Within GGA-PBEsol, a neutral Co-on-Pd antisite defect in tetragonal Co₃Pd (space group P4/mmm, no. 123) (simulation box of 32 atoms) is found to have a density of states within about 0.4 eV of the Fermi level of 1.103 states/eV per atom, a spin polarisation near the Fermi level of -66.16 %, a net spin moment of the cell of 44.96 μB and a largest spin moment on one atom of 1.798 μB.
Within HSE, a neutral Ru-on-Ca antisite defect in tetragonal Ca₆RuO₈ (space group I4/mmm, no. 139) (simulation box of 30 atoms) (remark: doubtful: the average over energy may be far from the value at the Fermi level itself, and can even change the other way) is found to have a density of states within about 0.4 eV of the Fermi level of 0.005 states/eV per atom.
Nb5B2P (space group I4/mcm) was studied in GGA-PBEsol, where its density of states within about 0.4 eV of the Fermi level equals 0.296 states/eV per atom, its shear modulus (Hill average) equals 168.3 GPa, its Young's modulus (Hill average) equals 411.0 GPa, its elastic constant C11 equals 484.6 GPa, its elastic constant C12 equals 120.6 GPa and its elastic constant C13 equals 141.7 GPa.
monoclinic Y₄GaTeSe₂ (space group P2/m, no. 10) was studied in r²SCAN, where its density of states within about 0.4 eV of the Fermi level equals 0.350 states/eV per atom.
Within SCAN, tetragonal TaSiGe₂ (space group P4̄m2, no. 115) is found to have a density of states within about 0.4 eV of the Fermi level of 0.700 states/eV per atom.
Within AM05, tetragonal TiCoAgAl (space group P4mm, no. 99) is found to have a density of states within about 0.4 eV of the Fermi level of 0.882 states/eV per atom.
Pt substituting for Pd in tetragonal Hf₄PdGa (space group P4/mcc, no. 124) (1 of 4 replaced) was studied in v2-sregTM, where its density of states within about 0.4 eV of the Fermi level equals 1.049 states/eV per atom.
Within HSE, Ca2RuZn3 (space group R-3m) is found to have a density of states within about 0.4 eV of the Fermi level of 0.406 states/eV per atom.
Within r²SCAN+SOC, As substituting for Nb in D022 niobium trialuminide (1 of 9 replaced) is found to have a density of states within about 0.4 eV of the Fermi level of 0.202 states/eV per atom.
Within HSE, a neutral Ta-on-Zr antisite defect in monoclinic ZrTa₂C₃ (space group C2/c, no. 15) (simulation box of 36 atoms) is found to have a density of states within about 0.4 eV of the Fermi level of 0.241 states/eV per atom.
NbMnPd14 (space group P4/mmm) was studied in GGA-PBEsol, where its density of states within about 0.4 eV of the Fermi level equals 1.046 states/eV per atom, its spin polarisation near the Fermi level equals 0.75 % and its largest spin moment on one atom equals 3.850 μB.
Within mBEEF, Si substituting for Ge in hexagonal Nb₄GeC₂Sb (space group P6̄m2, no. 187) (1 of 4 replaced) is found to have a density of states within about 0.4 eV of the Fermi level of 0.446 states/eV per atom.